Computed values

Within r2SCAN, trigonal ordered Si0.5Sn0.5 (P3m1) (remark: doubtful: it includes the strain energy of another functional's geometry) is found to have an energy of formation of 0.20 eV/atom.

Within LDA, monoclinic BiSbTe3 (C2/m) is found to have an energy of formation of -0.11 eV/atom.

tetragonal CdLiBi (P4/nmm) was studied in r2SCAN, where its energy of formation equals -0.26 eV/atom.

Within PBE, orthorhombic Ta3Al5 (Pmmm) is found to have an energy of formation of -0.22 eV/atom.

rhombohedral ordered AlP0.5As0.5 (R3m) was studied in r2SCAN+D3(BJ) (remark: doubtful: it includes the strain energy of another functional's geometry), where its energy of formation equals -0.66 eV/atom.

Y2ScInN4 (Cm) was studied in LDA (remark: doubtful: it includes the strain energy of another functional's geometry), where its energy of formation equals -1.58 eV/atom.

Within PBE, rhombohedral KNaBr3 (R-3c) is found to have an energy of formation of -1.24 eV/atom.

rhombohedral GaAlO3 (R3m) was studied in PBE, where its energy of formation equals -2.35 eV/atom.